tetragonal LaYAu₄ [P4/mmm] / PBEsol / C33: 182.9 GPa / C44: 25.60 GPa / Hill-averaged Poisson ratio: 0.365 / longitudinal sound speed in the polycrystalline material: 3.289 km/s / transverse wave speed cT in a polycrystalline solid: 1.517 km/s / θD from the mean sound velocity: 182.9 K